DFT results

HSE06 on r2SCAN geometries gives an O atom (neighbours Ga at 1.86 Å (which has 4 O), Ga at 1.93 Å (3 O), Zn at 2.06 Å (5 O), In at 2.51 Å (5 O); 2.58 Å from the defect) at an O vacancy holding one H (charge +1; as H on metal; the missing O was bonded to 2 In, 1 Ga and 1 Zn; nearest metals Ga at 1.8 Å, Zn at 2.2 Å, In at 2.6 Å, In at 2.8 Å and Ga at 3.3 Å) in amorphous InGaZnO4 (cooled at 270 K/ps) (remark: such values missed their lab check; a learned potential made the glass) a quadrupole coupling C_Q of ¹⁷O of 2.99 MHz and a field-gradient asymmetry η of 0.54.